First-principles data

- gas-phase oxidative addition Pt(acac)2 + N2H4 → Pt(acac)2(NH2)2, acac: acetylacetonate: ωB97X-D3(BJ) product-state d_N–N of the scissile bond after cleavage 2.91 Å, Mayer BO of the ruptured N-N bond at the product geometry 0.00, newly formed Pt–N bond distance in the product 1.98 Å, Mayer bond index for the Pt-N bond formed in the product 1.00, Hirshfeld partial charge on Pt in the reaction product 0.69 e
- gas-phase oxidative addition of N$_{2}$H$_{4}$ to RhH(PF$_{3}$)$_{3}$ to form RhH(NH$_{2}$)$_{2}$(PF$_{3}$)$_{3}$: ωB97X-D3(BJ) (remark: a species has a lower, rearranged form; a species is a high-lying quintet, not what would really form) product-state d_N–N of the scissile bond after cleavage 4.91 Å, Mayer BO of the ruptured N-N bond at the product geometry 0.00, bond length of the shorter of the newly formed Rh-N bonds in the product 2.01 Å, Rh-N Mayer bond order of the shorter new bond in the product 0.93, product Rh-N bond length, longer new bond 2.90 Å, product Rh-N Mayer bond order, longer of the new bonds 0.10